Calculated properties

HSE06 hybrid DFT run on O vacancy decorated with 2 H atoms near the amorphous Al2O3/amorphous In3GaZn2O8 interface, 0.4 Å into the amorphous Al2O3 from interface 1 (remark: one site in one model; shallow levels aren't counted; the passivant doesn't stay bonded at the defect) finished: stable charge across the gap of amorphous In3GaZn2O8 = 4 e
r2SCAN meta-GGA run on O vacancy decorated with 2 H atoms near the amorphous HfO2/amorphous In3GaZn2O8 interface, 0.1 Å into the amorphous HfO2 from interface 1 (remark: one site in one model; shallow levels aren't counted; the passivant doesn't stay bonded at the defect; a nearby site is lower; a lower state of another sort isn't counted) finished: stable charge across the gap of amorphous In3GaZn2O8 = 4 e